{"compound": "YPt3O6 (yttrium platinum oxide)", "space_group": "#65", "method": "r2SCAN meta-GGA", "wavelength of the dip in R(λ) [nm]": 510, "reflectance R(λ_dip) [%]": 26}
{"compound": "Zr-Ti-Co compound ZrTi2Co3", "space_group": "#123", "method": "r2SCAN meta-GGA", "Vzz at the Zr nucleus [×10²¹ V/m²]": -3.19, "ηQ(Zr)": 0.00, "Zr quadrupolar coupling magnitude [MHz]": 13.6, "highest ν_NQR(Zr) [MHz]": 4.07, "Vzz at the Ti nucleus [×10²¹ V/m²]": 0.54, "ηQ(Ti)": 0.00}
{"compound": "CaCu3O(PO4)3", "space_group": "#11", "method": "r2SCAN meta-GGA", "average Bader volume per Ca atom [Å3]": 12.2, "average Bader volume per Cu atom [Å3]": 8.5, "average Bader volume per P atom [Å3]": 2.8, "average Bader volume per O atom [Å3]": 13.8}
{"compound": "CaPbGeCl6", "space_group": "#102", "method": "r2SCAN+rVV10", "mean Bader effective charge QB of Ca [e]": 1.60, "mean Bader effective charge QB of Pb [e]": 1.36, "mean Bader effective charge QB of Ge [e]": 1.23, "mean Bader effective charge QB of Cl [e]": -0.70}
{"compound": "BaVSe3 (barium vanadium selenide)", "space_group": "#11", "method": "r2SCAN+rVV10", "average Bader volume per Ba atom [Å3]": 27.9, "average Bader volume per V atom [Å3]": 10.5, "average Bader volume per Se atom [Å3]": 32.6}
{"compound": "Ca-Pd-Ag-Sn compound Ca2Pd3AgSn4", "space_group": "#115", "method": "r2SCAN meta-GGA", "enthalpy of formation [eV/atom]": -0.59}
{"compound": "Cu2CrTi3S8", "space_group": "R-3m", "method": "r2SCAN meta-GGA", "mean Bader effective charge QB of Cu [e]": 0.62, "mean Bader effective charge QB of Cr [e]": 1.40, "mean Bader effective charge QB of Ti [e]": 1.82, "mean Bader effective charge QB of S [e]": -1.01}
{"compound": "NaBrO2·3H2O", "space_group": "#2", "method": "r2SCAN+rVV10", "bulk modulus divided by modulus of rigidity": 2.27, "speed of longitudinal sound waves [km s⁻¹]": 3.80, "transverse sound velocity [km s⁻¹]": 2.00, "average speed of sound [km s⁻¹]": 2.24, "θD [K]": 308, "minimum lattice thermal conductivity [W m-1 K-1]": 0.93}